DFT results

Compound  Case  Theory  Remark  Result
amorphous In-Ga-Zn-O (In:Ga:Zn = 2:3:1)  In atom (bonded to 6 O; 3.80 Å from the defect) at an O vacancy holding one H (charge +1; as H on metal; the missing O was bonded to 2 In and 2 Ga; nearest metals Ga at 1.9 Å, In at 2.3 Å, Ga at 2.5 Å, In at 2.8 Å and Ga at 3.6 Å)  HSE06 on r2SCAN geometries  such values missed their lab check, which had only other elements; a learned potential made the glass  ¹¹⁵In NMR quadrupolar coupling parameter C_Q 215 MHz
amorphous In-Ga-Zn-O (In:Ga:Zn = 3:1:1)  In atom (neighbours O at 2.09, 2.12, 2.14 and 2.21 Å; H at 1.75 Å; nearest metal Ga at 3.11 Å; 1.75 Å from the defect) at an O vacancy with one H 2.2 Å away (charge -1; as H on metal; the missing O was bonded to 4 In; the metals nearest to the vacant site are In at 1.8 Å, In at 2.0 Å, In at 2.4 Å, In at 2.6 Å and In at 3.7 Å)  LAK on r2SCAN geometries  such values missed their lab check, which had only other elements; a learned potential made the glass; it may ionize in a larger cell; metals trap two of the electrons, and in HSE06 such forms are almost never as stable as charge +1  ¹¹⁵In NMR quadrupolar coupling parameter C_Q 279 MHz; η_Q 0.82
indium gallium oxide (amorphous, 2 In per 1 Ga)  In atom (with a share of the trapped electrons; neighbours O at 2.09, 2.23, 2.31 and 2.49 Å; nearest metal Ga at 3.34 Å; 3.39 Å from the defect) at interstitial H (charge -1; as a hydroxyl; nearest metals Ga at 2.6 Å, In at 2.7 Å, In at 2.7 Å, In at 2.8 Å and Ga at 3.0 Å)  r²SCAN  such values missed their lab check, which had only other elements; a learned potential made the glass; it may ionize in a larger cell; metals trap two of the electrons, and in HSE06 such forms are almost never as stable as charge +1; the sign means little, as η is near 1  ¹¹⁵In NMR quadrupolar coupling parameter C_Q -218 MHz; η_Q 0.99